Simulation summary

tetragonal CsClF2 in I4/mcm, #140; r2SCAN+rVV10; ΔEf -1.89 eV/atom
orthorhombic Y2NiGe6 in Amm2, #38; r2SCAN; ΔEf -0.54 eV/atom
trigonal RuPd2 in P-3m1, #164; PBE; ΔEf 0.04 eV/atom
trigonal NaCaBiI6 in P312, #149; vdW-DF-cx; ΔEf -0.98 eV/atom
orthorhombic LiMgVF7 in C222_1, #20; r2SCAN+U; ΔEf -3.29 eV/atom
cubic CsTl2GaF6 in F-43m, #216; HSE06; ΔEf -2.46 eV/atom
trigonal YAl2Si2 in P-3m1, #164; PBE; ΔEf -0.38 eV/atom
2H-LiTaS2; BEEF-vdW; ΔEf -1.28 eV/atom
V4SeS3 in Pmm2; r2SCAN; ΔEf -1.24 eV/atom
tetragonal MgZnVO4 in P4_122, #91; r2SCAN+U; ΔEf -2.45 eV/atom
orthorhombic Ta5Os3B4 in Pmmm, #47; PBE; ΔEf -0.58 eV/atom
tetragonal LiAgIn2Te4 in I-4, #82; r2SCAN; ΔEf -0.58 eV/atom
orthorhombic inverse perovskite Sr3SiO; r2SCAN; ΔEf -1.49 eV/atom
tetragonal CsAg2As in P4/nmm, #129; r2SCAN+rVV10; ΔEf -0.29 eV/atom
hexagonal NbRhSb in P6_3mc, #186; r2SCAN; ΔEf -0.46 eV/atom
rhombohedral KPt3PbS2 in R-3m, #166; PBEsol; ΔEf -0.36 eV/atom
tetragonal TaNb4Se4 in I4/m, #87; r2SCAN+rVV10; ΔEf -0.79 eV/atom
rhombohedral CaMg(CO3)2 in R32, #155; HSE06; ΔEf -2.20 eV/atom [observed: CaMg(CO3)2 (dolomite, R-3): formation enthalpy = -2324.5 kJ/mol (298 K)]
monoclinic Ag2Nb4O11 in Cm, #8; r2SCAN; ΔEf -2.40 eV/atom
orthorhombic PbNi(SeO3)2 in Cmc2_1, #36; r2SCAN+U; ΔEf -1.15 eV/atom
orthorhombic Cs3CoO3(O3) in Ima2, #46; r2SCAN+U; ΔEf -1.13 eV/atom
tetragonal ZnSO2 in I-42d, #122; PBE; ΔEf -1.21 eV/atom
Cu2ZrCl6 in P-3; HSE06+D3; ΔEf -1.39 eV/atom
tetragonal CsLi2AsS4 in I-42m, #121; r2SCAN+rVV10; ΔEf -0.96 eV/atom